Within HSE06, SrHOI in C2/m is found to have a computed smallest direct gap of 4.921 eV.

Within HSE06, K2NiF4-type Ca2SiO4 in I4/mmm is found to have a computed smallest direct gap of 6.915 eV.